Calculations on the (100) surface of Mg4ZnSe5 (I-4m2) (8.3 Å film) with PET-OMat-S (machine-learned potential) yield a specific surface energy of 0.41 J/m².

Calculations on the (0001) surface of corundum-type In2O3 (R-3c) (4.9 Å film) with GGA-PBEsol yield a specific surface energy of 1.25 J/m².

With MACE-MPA-0 (machine-learned potential), we obtain for tetragonal LaIrRhAs2 (100) (P4/nmm) (4.3 Å thin film) a specific surface energy of 0.84 J/m².

Calculations on the (11-20) surface of MgPbF6 (R-3) (10.6 Å film) with PET-OMat-S (machine-learned potential) yield a specific surface energy of 0.64 J/m².

With SCAN+rVV10, we obtain for tetragonal ordered AlP0.8Sb0.2 (100) (I-4) (17.7 Å thin film) (remark: doubtful: it includes the strain energy of another functional's geometry) a specific surface energy of 1.58 J/m².

Calculations on orthorhombic Ca2LaRh (110) (Cmcm) (11.2 Å thin film) with GGA-PBEsol yield a specific surface energy of 0.90 J/m².

Calculations on tetragonal RbMgBi (100) (P4/nmm) (9.9 Å thin film) with DFT-LDA (remark: doubtful: it includes the strain energy of another functional's geometry) yield a specific surface energy of 0.45 J/m².

With DFT-LDA, we obtain for tetragonal Sn4SbAs2 (101) (I-42m) (10.5 Å thin film) (remark: doubtful: it includes the strain energy of another functional's geometry) a specific surface energy of 0.64 J/m².

With rev-vdW-DF2, we obtain for the (11-20) surface of Hf4C2AsSe (P-6m2) (5.1 Å film) (remark: doubtful: it includes the strain energy of another functional's geometry) a specific surface energy of 2.44 J/m².

With SevenNet-l3i5 (machine-learned potential), we obtain for tetragonal BaSr3Sb2O (100) (I4mm) (5.0 Å thin film) a specific surface energy of 0.39 J/m².

Calculations on the (11-20) surface of CaGeO3 (R-3) (5.2 Å film) with SevenNet-l3i5+D3(BJ) (machine-learned potential) yield a specific surface energy of 0.99 J/m².

Calculations on tetragonal TiMo2 (110) (I4/mmm) (6.6 Å thin film) with MACE-MPA-0 (machine-learned potential) yield a specific surface energy of 2.57 J/m².

With HSE12s, we obtain for rhombohedral NiB4 (11-20) (R-3m) (5.8 Å thin film) (remark: doubtful: it includes the strain energy of another functional's geometry) a specific surface energy of 2.57 J/m².

Calculations on the (11-20) surface of MgZrO3 (R-3) (10.7 Å film) with r2SCAN meta-GGA yield a specific surface energy of 1.68 J/m².

Calculations on orthorhombic Sc6Rh5Ge (001) (Immm) (13.7 Å thin film) with HSE03 (remark: doubtful: it includes the strain energy of another functional's geometry) yield a specific surface energy of 1.60 J/m².

With DFT-LDA, we obtain for monoclinic VNiGe (100) (P2_1/m) (10.9 Å thin film) (remark: doubtful: it includes the strain energy of another functional's geometry) a specific surface energy of 2.02 J/m².

With DFT-LDA, we obtain for hexagonal MoNi5 (10-10) (P-62m) (3.8 Å thin film) (remark: doubtful: it includes the strain energy of another functional's geometry) a specific surface energy of 3.22 J/m².

With SevenNet-l3i5 (machine-learned potential), we obtain for cubic Co5Se8 (001) (F-43m) (14.5 Å thin film) a specific surface energy of 0.30 J/m².

Calculations on the (11-20) surface of Hg2ZnSe3 (P3m1) (4.2 Å film) with PBEsol+D3(BJ) (remark: doubtful: it includes the strain energy of another functional's geometry) yield a specific surface energy of 0.46 J/m².

With r2SCAN meta-GGA, we obtain for the (100) surface of SrAl2Te4 (I422) (8.2 Å film) a specific surface energy of 0.18 J/m².

Calculations on triclinic VRuO3 (010) (P-1) (8.5 Å thin film) with GGA-PBEsol (remark: doubtful) yield a specific surface energy of 1.35 J/m².

Calculations on orthorhombic Fe5Pt2PdNi2 (110) (Pmmm) (6.4 Å thin film) with GGA-PBEsol yield a specific surface energy of 2.14 J/m².

With SevenNet-0 (machine-learned potential), we obtain for trigonal BaIrPtO6 (11-20) (P312) (7.9 Å thin film) a specific surface energy of 0.89 J/m².

Calculations on monoclinic Pb7S3Se4 (100) (C2/m) (8.6 Å thin film) with HSE06 hybrid DFT yield a specific surface energy of 0.36 J/m².